Computed values

methylated amorphous SiO2 with 2.8 Si-CH3/nm² and 1.4 OH/nm² (model of SiOCH), reaction O-H* + RuCpEt(CO)2 → O-RuEt(CO)2* + CpH (RuCpEt(CO)2 = dicarbonyl(cyclopentadienyl)(ethyl)ruthenium) at a full inhibitor layer of bis(dimethylamino)dimethylsilane (bound by SiMe2(NMe2)2 + H* → SiC4H12N* + C2H7N; 0.7 per nm²), lateral cell area 1.45 nm², under 10 Pa of gas; transition-state theory on rev-vdW-DF2//r2SCAN+rVV10 (remark: not checked against measurements; one patch of a glass that a learned potential made; the slab may have a lower form; with estimated vibrations); Arrhenius activation energy of the reaction from the adsorbed state (250 °C): 1.66 eV; log10 of the rate constant of the reaction from the adsorbed state in s⁻¹ (250 °C): -3.6; log10 of the reverse rate constant in s⁻¹ (250 °C): 11.2; Arrhenius activation energy of desorption of the gaseous product (250 °C): 0.64 eV; log10 of the rate constant of desorption of the gaseous product in s⁻¹ (250 °C): 11.4; log10 of the reaction probability per collision (250 °C): -17.1
NH2/NH-terminated amorphous Si3N4 (4.3 NH2/nm², 4.3 NH/nm²), reaction [C4H11O3Si]* + Ru(tmm)(CO)3 → [C4H11O3Si]Ru(tmm)(CO)2* + CO (Ru(tmm)(CO)3 = tricarbonyl(trimethylenemethane)ruthenium) at a full inhibitor layer of butyltrihydroxysilane (bound by Si(nBu)(OH)3 + NH2* → SiC4H11O3* + NH3; 3.4 per nm²), less one molecule per cell,, lateral cell area 1.16 nm², under 10 Pa of gas; transition-state theory on HSE06-D3(BJ)//r2SCAN+rVV10 (remark: not checked against measurements; its edge-sharing tetrahedra may be unusually reactive; one patch of a glass that a learned potential made; the reference layer relaxed to a lower form; the slab has a lower form; with estimated vibrations); Arrhenius activation energy of the reaction from the adsorbed state (250 °C): 1.93 eV; log10 of the rate constant of the reaction from the adsorbed state in s⁻¹ (250 °C): -5.1; log10 of the reverse rate constant in s⁻¹ (250 °C): 9.1; log10 of the reaction probability per collision (250 °C): -17.0